With scalar-relativistic CCSD(T), we obtain for an isolated pair of neutral Y and Cd atoms (lowest electronic state found, relative to the separate atoms) (remark: not checked against measurements) a V(r = 1 Å) of 215.2 eV, a V(r = 1.1 Å) of 139.8 eV, a V(r = 1.2 Å) of 93.15 eV, a V(r = 1.3 Å) of 63.29 eV, a V(r = 1.4 Å) of 43.55 eV and a V(r = 1.5 Å) of 30.31 eV. With r2SCAN + Boltzmann transport with a constant relaxation time, we obtain for Lu3Ni8Al (space group P63/mmc) (r2SCAN structure) (remark: this method missed its lab check on Hall coefficients for a constant mean free path) a weak-field ordinary Hall coefficient at 295 K with the magnetic field along the a axis of -3.79 ×10⁻¹⁰ m³/C, a normal Hall coefficient at 295 K in a weak magnetic field parallel to c (negative for n-type conduction) of 11.0 ×10⁻¹⁰ m³/C and a direction-averaged ordinary low-field Hall coefficient R_H at 295 K (negative for electrons) of 1.15 ×10⁻¹⁰ m³/C.